Computed values

When the reaction HfCp(NMe2)3 → Hf(C5H5)(NMe2)2* + NMe2* (opening one of the surface's Si-O bonds; HfCp(NMe2)3 = (cyclopentadienyl)tris(dimethylamido)hafnium) on low-cristobalite SiO2(101) carrying 4.9 Si-H moieties per nm² (1.63 nm² supercell, gas pressure 10 Pa) is calculated with transition-state theory on HSE06-D3(BJ)//r2SCAN+rVV10 (remark: r2SCAN+rVV10 missed its lab check on sticking probabilities; a lower path may exist; with estimated vibrations), the log10 of the net rate per site in s⁻¹, ignoring competing reactions (150 °C) is -31.3, the log10 of the net rate per site in s⁻¹, ignoring competing reactions (250 °C) is -26.2, the log10 of the net rate per site in s⁻¹, ignoring competing reactions (350 °C) is -22.7 and the log10 of the net rate per site in s⁻¹, ignoring competing reactions (450 °C) is -20.2.
When TiI4 adsorbed on a full inhibitor layer of aniline (bound by aniline → C6H6N* + ½ H2; 4.5 per nm²), less one molecule per cell, on bare TiN(100) (1.78 nm² cell, gas at 10 Pa) is calculated with transition-state theory on r2SCAN+rVV10 (remark: not checked against measurements; with estimated vibrations), the log10 of the equilibrium fractional coverage by the intact molecule, ignoring reactions (400 °C) is -9.1.
When the reaction Mo(PhEt)2 → Mo(PhEt)* + PhEt (Mo(PhEt)2 = bis(ethylbenzene)molybdenum) on amorphous HfO2 with 6.7 OH per nm² (1.19 nm² cell, gas at 10 Pa) is calculated with transition-state theory on r2SCAN+rVV10 (remark: this method missed its lab check on sticking probabilities; a lower path may exist; an approximate top, which may be no true saddle; crowded by its periodic images; its electronic state is in doubt; one patch of a glass that a learned potential made; the saddle covers only part of the step; with estimated vibrations), the Arrhenius activation energy of the reaction from the adsorbed state (250 °C) is 2.06 eV, the log10 of the prefactor of the reaction from the adsorbed state in s⁻¹ (250 °C) is 11.9, the log10 of the rate constant of the reaction from the adsorbed state in s⁻¹ (250 °C) is -8.0, the log10 of the reverse rate constant in s⁻¹ (250 °C) is 4.4 and the log10 of the reaction probability per collision (250 °C) is -13.5.
We ran transition-state theory on r2SCAN+rVV10 on the reaction Ru(tmm)(CO)3 → Ru(tmm)(CO)2* + CO* (Ru(tmm)(CO)3 = tricarbonyl(trimethylenemethane)ruthenium) at a full inhibitor layer of p-toluidine (bound by toluidine → C7H8N* + ½ H2; 1.9 per nm²), less one molecule per cell, on bare ruthenium(0001) (1.57 nm² supercell, gas pressure 10 Pa) (remark: not checked against measurements; an unconfirmed saddle; the product can fall back, so it assumes a further step that takes 1 s; with estimated vibrations) and found that its log10 of the net rate per site in s⁻¹, ignoring competing reactions (150 °C) is 0.3, its log10 of the net rate per site in s⁻¹, ignoring competing reactions (250 °C) is 0.2 and its log10 of the net rate per site in s⁻¹, ignoring competing reactions (350 °C) is 0.2.
We ran RPBE//r2SCAN+rVV10 on the reaction Ir(MeCp)(chd) → Ir(chd)* + MeCp* (Ir(MeCp)(chd) = (1,3-cyclohexadiene)(methylcyclopentadienyl)iridium) on bare copper(111) (0.88 nm² of surface per supercell) (remark: not checked against measurements) and found that its reaction energy (from the separated reactants to the adsorbed products, with the surface annealed) is 1.43 eV.
When the reaction Hf(NMe2)4 → C8H23HfN4* + H* (by C-H scission; Hf(NMe2)4 = tetrakis(dimethylamido)hafnium) at a full inhibitor layer of aniline (bound by aniline → C6H6N* + ½ H2; 2.7 per nm²) on bare W(110) (1.48 nm² cell) is calculated with r2SCAN+rVV10 (remark: not checked against measurements; an unconfirmed saddle; the inhibitors move aside, over an unknown barrier), the transition-state energy (relative to the separated reactants) is 0.03 eV, the activation barrier (from the adsorbed state) is 1.00 eV and the shift of the transition-state energy by the inhibitor (inhibited less uninhibited surface, each at its best site) is 3.65 eV.
When the reaction Ge-H* + Ru(EtCp)2 → Ge-Ru(EtCp)* + EtCpH (Ru(EtCp)2 = bis(ethylcyclopentadienyl)ruthenium) at a full inhibitor layer of (dimethylamino)trimethylsilane (bound by SiMe3(NMe2) + H* → SiC3H9* + C2H7N; 3.3 per nm²), less one molecule per cell, on Si0.5Ge0.5(100) surface in which each Si–Ge dimer has OH on Si and H on Ge, with the OH alternating between the two sides of the row (1.22 nm² supercell, gas pressure 10 Pa) is calculated with transition-state theory on optB88-vdW//r2SCAN+rVV10 (remark: not checked against measurements; a higher saddle may lie on the way; from a constrained structure, not a true saddle; one random arrangement of the alloy; with estimated vibrations), the log10 of the rate constant of the reaction from the adsorbed state in s⁻¹ (250 °C) is -21.7.
When RuO4 adsorbed on Si(100)-(2×1), with one OH and one H on each dimer, and every OH on the same side of the row (1.18 nm² cell) is calculated with HSE06-D3(BJ)//r2SCAN+rVV10 (remark: not checked against measurements; a lower, reacted state exists; an electron probably moves on adsorption), the molecular adsorption energy (negative if bound) is -0.90 eV.
When the reaction [C4H9S]* + Ru(tmm)(CO)3 → [C4H9S]Ru(tmm)(CO)2* + CO (Ru(tmm)(CO)3 = tricarbonyl(trimethylenemethane)ruthenium) at a full inhibitor layer of butanethiol (bound by BuSH + OH* → C4H9S* + H2O; 5.8 per nm²), less one molecule per cell, on hydroxylated hexagonal La2O3(0001) slab with a surface OH concentration of 10.0 nm⁻² (1.20 nm² supercell, gas pressure 10 Pa) is calculated with transition-state theory on r2SCAN+rVV10 (remark: not checked against measurements; a higher saddle may lie on the way; a spectator ligand has slipped on or left its metal; an unconfirmed saddle; other bonds change too; the slab has a lower form; the surface has many forms, and lower ones may exist; with estimated vibrations), the Arrhenius activation energy of the reaction from the adsorbed state (250 °C) is 3.26 eV, the log10 of the prefactor of the reaction from the adsorbed state in s⁻¹ (250 °C) is 12.3, the log10 of the rate constant of the reaction from the adsorbed state in s⁻¹ (250 °C) is -19.1, the log10 of the reverse rate constant in s⁻¹ (250 °C) is 5.1 and the log10 of the reaction probability per collision (250 °C) is -31.7.
We ran transition-state theory on rev-vdW-DF2//r2SCAN+rVV10 on the reaction C3H10NSi* → CH3* + C2H7NSi* at a full inhibitor layer of hexamethyldisilazane (bound by SiMe3(NHSiMe3) → SiC3H10N* + SiC3H9*; 1.3 per nm²) on bare molybdenum(110) (1.54 nm² of surface per supercell) (remark: r2SCAN+rVV10 missed its lab check on layers' densities and losses; the products may lie far above their lowest places; with estimated vibrations) and found that its log10 of the reverse rate constant in s⁻¹ (250 °C) is 0.1.
When the reaction O-[C6H11]* + HfCl4 → O-HfCl3* + [C6H11]Cl at a full inhibitor layer of 3-hexyne (bound by hexyne + H* → C6H11*; 2.7 per nm²) on amorphous WO3 with an OH density of 4.1 nm⁻², as a model of native W oxide (1.46 nm² of surface per supercell) is calculated with r2SCAN+rVV10 (remark: not checked against measurements; from a constrained structure, not a true saddle; one patch of a glass that a learned potential made), the transition-state energy (relative to the separated reactants) is 1.30 eV and the activation barrier (from the adsorbed state) is 1.91 eV.
We ran transition-state theory on HSE06-D3(BJ)//r2SCAN+rVV10 on the reaction O-H* + Ru(tmm)(CO)3 → O-Ru(CO)3(tmm·H)* (Ru(tmm)(CO)3 = tricarbonyl(trimethylenemethane)ruthenium) at a full inhibitor layer of aniline (bound by aniline + OH* → C6H6N* + H2O; 2.7 per nm²) on Mo native oxide, modeled as a-MoO3 with 4.1 OH/nm² (1.46 nm² supercell, gas pressure 10 Pa) (remark: not checked against measurements; a surface atom is drawn up, over an unknown barrier; from a constrained structure, not a true saddle; one patch of a glass that a learned potential made; with estimated vibrations) and found that its log10 of the rate constant of the reaction from the adsorbed state in s⁻¹ (250 °C) is 0.0.